Computed values

CdO10V4 (Amm2, no. 38), under uniaxial strain of +0.75% in the [001] direction | HSE12 | largest spin moment on one atom 0.786 μB
Ge4MnS5 (I4, no. 79), in the MnGe4Se5 lattice | DFT-PBEsol | largest spin moment on one atom 4.242 μB
CsLiFeS2 (Cmme), spins parallel | DFT-HSE06 | largest spin moment on one atom 3.446 μB
ClEu2H3 (P-3m1, no. 164), ε_biax = +0.8% in the (0001) plane | DFT-PBEsol | largest spin moment on one atom 6.649 μB | energy relative to the unstrained cell 0.669 meV/atom | mean in-plane stress, positive in tension 0.904 GPa